First-principles data

Formula	Symmetry	Case	Functional	Remark	Result
model SiOCH: methylated a-SiO2, 2.8 Si-CH3 nm⁻², 1.4 OH nm⁻²	-	reaction OH* + CF3C2H4SH → C3H4F3S* + H2O, 1.45 nm² surface unit cell, gas-phase pressure of 10 Pa	transition-state theory on optB88-vdW//r²SCAN+rVV10	r2SCAN+rVV10 missed its lab check on sticking probabilities; one patch of a glass that a learned potential made; the slab may have a lower form	log10 of the net rate per site in s⁻¹, ignoring competing reactions (150 °C) -12.1; log10 of the net rate per site in s⁻¹, ignoring competing reactions (250 °C) -10.1; log10 of the net rate per site in s⁻¹, ignoring competing reactions (350 °C) -8.7; log10 of the net rate per site in s⁻¹, ignoring competing reactions (450 °C) -7.7
low-k OSG Si-C scission by 2 HF (aqueous, cluster model Si(OSiH3)3-CH3)	-	3 additional explicit water molecules, 1 M preassociated etchant, associative pathway	r²SCAN-D4/SMD//B3LYP-D4	this method missed its lab check; the change with temperature is unreliable	log10 of the Eyring rate per bond in s⁻¹ (80 °C, 1 mol/L of preassociated etchant) -12.5
adsorbed nickel cluster of 4 atoms on the clean Ta-terminated θ-TaN(0001) surface	-	lowest in energy among the flat-lying isomers	PBEsol	-	shortest Ni-Ni distance within the cluster 2.58 Å; shortest distance to a surface Ta atom 2.39 Å; net Bader charge on the cluster -2.02 e; net Hirshfeld spin moment on the cluster 0.0 μB; adhesion energy against the free cluster frozen in this shape (positive if bound) 15.72 eV
CH3C(C)CC(CH3)CHO* + O* → CH3C(C)CC(CH3)CO* + OH* step on the (10-11) surface of Ru	-	-	rev-vdW-DF2	this method missed its lab check; a lower path, on which other bonds change too, may exist	activation barrier from the separately adsorbed reactants 1.46 eV
reaction Al(N(CH3)2)2(acac)* → Al(N(CH3)2)(acac)* + N(CH3)2* on Al-terminated RuAl(100)	-	acac: acetylacetonate	rev-vdW-DF2	the program warned about an electronic state	Al-N distance in the transition state (breaking bond) 3.40 Å; magnitude of the transition state's imaginary frequency (rigid slab) 84 cm-1; net Bader charge on the adsorbate in the transition state -2.04 e; zero-point correction to the forward barrier -0.03 eV
dissociative electron attachment to gas-phase TiCl2(NH3) yielding TiCl(NH3)⁻ + Cl	-	-	ωB97M-V//ωB97X-D3(BJ)	not checked against measurements; spin-contaminated	thermochemical threshold energy at 0 K 4.57 eV
tetragonal Al3Zr (zirconium trialuminide)	I4/mmm	chlorine-for-aluminum substitution, the 4e Al site, D023 structure	r²SCAN + defect scattering theory	not checked against measurements	residual resistivity in the dilute limit (averaged over directions) 23.2 μΩ cm per at.%; residual resistivity in the dilute limit (along a) 15.2 μΩ cm per at.%; residual resistivity in the dilute limit (along c) 39.2 μΩ cm per at.%
non-crystalline InGaZnO4	-	Ga atom (with a share of the trapped electrons; neighbours O at 1.85, 1.86 and 1.93 Å; nearest metal Zn at 2.55 Å; 3.03 Å from the defect) at interstitial H (charge -1; as a hydroxyl; nearest metals Zn at 2.5 Å, Zn at 2.5 Å, Ga at 2.7 Å, In at 2.9 Å and Ga at 3.0 Å)	r²SCAN ΔSCF	not checked against measurements; a learned potential made the glass; it may ionize in a larger cell; metals trap two of the electrons, and in HSE06 such forms are almost never as stable as charge +1; without the cell's charged background, about 0.2 eV higher per unit of positive charge	core-level Ga 2p binding-energy shift (relative to its element's mean in the defect-free film) -1.03 eV
elementary step *SiCl2I2 → *SiCl2I + *I on tetragonal-phase MoSi2(110) with mixed Mo/Si termination	-	-	harmonic transition-state theory on rev-vdW-DF2	this method missed its lab check on barriers; the barrier may be too low, as DFT didn't follow the whole path	log10 of the forward rate constant in s⁻¹ (200 °C) 9.4; log10 of the forward rate constant in s⁻¹ (300 °C) 9.9; log10 of the forward rate constant in s⁻¹ (400 °C) 10.3; log10 of the backward rate constant in s⁻¹ (300 °C, per site at unit coverages) 4.3; log10 of the reaction probability per collision from the gas (300 °C) 0.0
PtSi	Pnma, no. 62	Al_Pt	PBEsol	not checked against measurements; the crystal distorts easily, so it may depend on the cell	formation energy relative to that of Al's most stable site (extreme Pt-rich limit, where a native defect costs no energy) 2.89 eV; formation energy relative to that of Al's most stable site (extreme Si-rich limit, where a native defect costs no energy) 0.96 eV; formation energy relative to that of Al's most stable site (chemical potentials midway between their two extremes) 1.92 eV
one silver atom on an unsupported 1H-phase MoSe2 monolayer with one selenium vacancy on the upper side	-	adsorbed from above, 80-atom sheet supercell	r²SCAN+rVV10	-	highest filled level relative to the vacuum (on the atom's side) -4.76 eV; lowest empty level relative to the vacuum (on the atom's side) -4.37 eV
CsCl-type IrGa	-	after r2SCAN structural relaxation	r²SCAN+SOC	-	mean Fermi velocity 8.56 ×10⁵ m/s
gas-phase reaction Al(dmap)I2 → Al(CH3N(CH2)CH2CH(CH3)O)I + HI	-	dmap: 1-dimethylamino-2-propoxide	optB88-vdW//PBE0-D3(BJ)	the same calculation in ωB97M-V missed its lab check on main-group barriers; the saddle lies below the separated products; a bond opens before this saddle, over an unknown barrier	activation enthalpy at 298 K (one step) 245.6 kJ/mol
CsCl-type LiAg	-	grain-boundary-free, perfectly rough surfaces (p = 0), orientationally averaged	RPBE + a Boltzmann size-effect model	not checked against measurements; its bulk resistivity comes from a calculation that missed its lab check	square-wire resistivity at 295 K (5 nm wide) 28.5 μΩ cm; square-wire resistivity at 295 K (10 nm wide) 17.9 μΩ cm; square-wire resistivity at 295 K (20 nm wide) 12.5 μΩ cm; square-wire resistivity at 295 K (50 nm wide) 9.27 μΩ cm
beta-Ga2O3	-	Vac_Ga, on Ga bonded to 4 O at 1.84 Å on average, magnetization 2 μB per cell at charge -1 and 1 μB per cell at charge -2, not the lowest-energy form at charge -2	HISS	one charge is never the lowest (negative U); the host also self-traps holes; from an extrapolated curve; such barriers missed their lab check, and real ones can be far lower	classical capture barrier from the configuration-coordinate curves (hole capture at charge -2) 0.46 eV
V_O near the a-Al2O3/a-InGaZn4O7 interface	-	at a depth of 6.7 Å in amorphous InGaZn4O7 from interface 2, with 1 Ga, 1 In and 1 Zn nearest neighbors	HSE06	one site in one model	net spin moment (charge state +2) 0.00 μB; shortest distance across the vacancy, Ga-Zn (charge state +2) 3.20 Å
Ir(acac)3 adsorbed on Al/Ir-terminated IrAl(110)	-	acac: acetylacetonate	rev-vdW-DF2	-	zero-point energy change on adsorption -0.02 eV; net Bader charge on the adsorbate -0.66 e; work function change on adsorption (one adsorbate per 1.79 nm²) -0.98 eV; highest harmonic wavenumber of the adsorbate 3111 cm-1
free pair of neutral chromium and zirconium atoms	-	CM-frame energies, classical scattering off the repulsive wall of the lowest electronic state found	scalar-relativistic r²SCAN	not checked against measurements	momentum-transfer cross section (at 100 eV) 3.61 Å²; momentum-transfer cross section (at 300 eV) 2.35 Å²; momentum-transfer cross section (at 1000 eV) 1.33 Å²; momentum-transfer cross section (at 3000 eV) 0.673 Å²
O adsorbed on clean W(110), coverage 7.1 nm⁻²	-	reaction O(g) → O(surface), 0.85 nm² supercell	rev-vdW-DF2//r²SCAN+rVV10	r2SCAN+rVV10 missed its lab check	mean reaction energy (from zero up to this coverage) -7.42 eV
subsurface interstitial H under the Pd(100) surface	-	1.6 H atoms/nm², most stable site 2.15 to 4.3 Å deep	r²SCAN+rVV10 on rescaled rev-vdW-DF2 geometries	the same calculation in rev-vdW-DF2 missed its lab check on pure metals	absorption energy (H taken from gaseous ½ H2, negative if exothermic) -0.09 eV; energy relative to H on the surface 0.49 eV
hydroxylated (-111) surface of monoclinic HfO2, bearing 2.3 terminal and 2.3 bridging OH groups per square nanometre	-	reaction O-Hf(C5H5)(NMe2)2* + H2O → O-Hf(C5H5)(NMe2)(OH)* + HNMe2 (co-reactant's ligand exchange; following O-H* + HfCp(NMe2)3 → O-Hf(C5H5)(NMe2)2* + HNMe2; the grafted Hf is bonded to two O of the surface), 1.31 nm² supercell	transition-state theory on rev-vdW-DF2//r²SCAN+rVV10	r2SCAN+rVV10 missed its lab check on barriers; a higher saddle may lie on the way; the barrier may be largely the molecule's release from another site	log10 of the rate of crossing the barrier in s⁻¹ (from the gas at 1 Torr, per free site, 300 °C) -5.8; log10 of the rate of crossing the barrier in s⁻¹ (from the gas at 1 Torr, per free site, 400 °C) -4.7; log10 of the rate constant of crossing the barrier in s⁻¹ (from the adsorbed state, 100 °C) -13.2; log10 of the rate constant of crossing the barrier in s⁻¹ (from the adsorbed state, 200 °C) -7.7; log10 of the rate constant of crossing the barrier in s⁻¹ (from the adsorbed state, 300 °C) -4.2; log10 of the rate constant of crossing the barrier in s⁻¹ (from the adsorbed state, 400 °C) -1.7
TS1 of Si-N scission by HF(aq) (silicon nitride modeled as the cluster SiF3-NH2)	-	3 further explicit waters, etchant at 1 mol/L, associative path; at this point: Si-F forms and 2 H transfers	B3LYP-D4/C-PCM	-	Si-N distance (bond to the leaving group) 1.685 Å; magnitude of the imaginary frequency 115 cm-1; Si-F distance (forming bond) 2.363 Å; angle between the forming bond and the bond to the leaving group 80 degrees
GaAs	F-43m	in uniaxial strain normal to (100), lateral lattice held	PBEsol	-	true tensile stress (at 18% tensile strain) 14.7 GPa; true tensile stress (at 21% tensile strain) 16.0 GPa; true tensile stress (at 24% tensile strain) 17.0 GPa; true tensile stress (at 27% tensile strain) 17.7 GPa; true tensile stress (at 30% tensile strain) 18.2 GPa; true tensile stress (at 33% tensile strain) 18.4 GPa
otherwise H-covered Si(110)	-	reaction GeH3Cl(g) → GeH3* + Cl* (dissociative adsorption) at two bonded surface atoms (bare Si and bare Si), 1.25 nm² cell	HSE06-D3(BJ)//r²SCAN+rVV10 with a CCSD(T) cluster correction	not checked against measurements	adsorption energy before reaction (negative if bound) -0.54 eV; reaction energy (from the separated reactants to the product) -2.88 eV